We ran DFT (PBEsol) on RhCu2 (P-62m) and found that its lowest optical phonon frequency at Γ (imaginary shown as negative) is -40.90 1/cm. When CdIr2Ge2 (I4/mmm) is calculated with r2SCAN meta-GGA, the lowest optical phonon frequency at Γ (imaginary shown as negative) is 46.26 1/cm.